Simulation summary

a-SiO$_{2}$ slab with 4.1 surface OH per nm², reaction O-[C4H12NSi]* + WF6 → O-WF5* + [C4H12NSi]F at a full inhibitor layer of bis(dimethylamino)dimethylsilane (bound by SiMe2(NMe2)2 + H* → SiC4H12N* + C2H7N; 2.1 per nm²), 1.45 nm² supercell
functional: r2SCAN+rVV10
remark: one patch of a glass that a learned potential made; the slab has a lower form
q$_{Bader}$ of the reacting O atom at the transition state: -1.50 e
q$_{Bader}$ of the reacting Si atom at the transition state: 3.03 e
q$_{Bader}$ of the reacting W atom at the transition state: 3.43 e
q$_{Bader}$ of the reacting F atom at the transition state: -0.72 e